extra O atom at an interstitial site near the amorphous Al2O3/amorphous InGa3Zn2O8 interface, 5.8 Å into the amorphous InGa3Zn2O8 from interface 1, bonded to 1 O at charge +2, bonded to 1 Ga + 2 In + 1 Zn at charge -2
functional: DFT-HSE06
remark: one site in one model; this method missed its lab check
17O isotropic hyperfine interaction at the main spin-bearing atom, charge state +1: -50.3 MHz

an O vacancy with added 2 F near the interface of amorphous ZrO2 on amorphous Al2O3, 0.1 Å into the amorphous Al2O3 from interface 1
functional: DFT-HSE06
remark: one site in one model; this method missed its lab check
17O isotropic hyperfine interaction at the main spin-bearing atom, charge state +1: -51.9 MHz